Simulation summary

- ordered BaMg2Zn0.5Cd0.5Ni (P4mm, No. 99), with the lattice vectors of Ba2Mg4Au2ZnCd: DFT-HSE06 calculated band gap 0.0 eV
- Nb-Ru-Al compound NbRu5Al4 (P4/mmm, No. 123), at a pressure of 1.5 GPa: DFT (LDA) calculated band gap 0.0 eV